Calculated properties

wz-Zn₀.₆₇Mg₀.₃₃O with Al and compensating vacancies on 4.17% and 2.08% of the cation lattice sites, respectively, stress-free, one quasi-random Zn29Mg16Al2O48 cell, lowest unconstrained path found for polarization reversal in 48 formula units by r2SCAN+rVV10 (remark: not checked against measurements) → activation barrier for ferroelectric switching 34.4 meV per formula unit
o-Hf₀.₅Zr₀.₅O₂ (Pca2₁, polar) with 3.12% of O sites vacant and uncompensated, (111) film at +2% biaxial strain, one quasi-random Hf16Zr16O62 cell, uniform polarization reversal through the tetragonal structure by DFT (LDA) (remark: not checked against measurements; the tetragonal structure is distorted) → activation barrier for ferroelectric switching 54.0 meV per formula unit, energy of the polarization-reversed state with respect to the starting state, for a fixed dopant arrangement -3.3 meV per formula unit, P_s = ΔP/2 along the c axis 53.8 μC/cm²